## (101̄0) Ga₃Ge₂RuY₃ surface (space group P6̄2m), 17.9 Å film
PBEsol results
surface energy γ: 1.3 J/m2

## BaVNiP2 (space group I-4m2), (100) surface, 5.8 Å film
MACE-MPA-0 (machine-learned potential) results
remark: doubtful: the cells may differ in a second way, such as a distortion that only some of them made, so their differences needn't come from the stated change
surface energy γ: 1.2 J/m2

## (100) AgCaPdSi₂ surface (space group I4̄m2), 8.4 Å film
HSEsol results
remark: doubtful: it includes the strain energy of another functional's geometry
surface energy γ: 1.2 J/m2

## (112̄0) InMg₂N surface (space group R3̄m), 9.6 Å film
r2SCAN results
surface energy γ: 1.2 J/m2

## (100) MgPd₈ surface (space group I4/mmm), 8.2 Å film
LDA results
remark: doubtful: it includes the strain energy of another functional's geometry
surface energy γ: 2.2 J/m2

## (100) MgRh₂Zn₂ surface (space group P4/mbm), 3.4 Å film
r2SCAN results
surface energy γ: 1.4 J/m2

## (0001) Cu₃In surface (space group P6₃/mmc), 10.7 Å film
PBEsol+D3(BJ) results
remark: doubtful: it includes the strain energy of another functional's geometry
surface energy γ: 2.0 J/m2

## (001) AgAlCu surface (space group P2₁/m), 8.2 Å film
WC results
remark: doubtful: it includes the strain energy of another functional's geometry
surface energy γ: 1.6 J/m2

## TiRh8 (space group I4/mmm), (110) surface, 5.7 Å film
r2SCAN results
surface energy γ: 2.4 J/m2

## (010) GeRhZr surface (space group Pnma), 4.0 Å film
PBEsol results
surface energy γ: 2.1 J/m2

## (110) ordered BeSe₀.₅Te₀.₅ surface (space group I4̄2d), 5.7 Å film
SevenNet-l3i5 (machine-learned potential) results
surface energy γ: 0.4 J/m2

## (112̄0) C₂SSiTi₄ surface (space group P6̄m2), 4.6 Å film
r2SCAN results
surface energy γ: 2.4 J/m2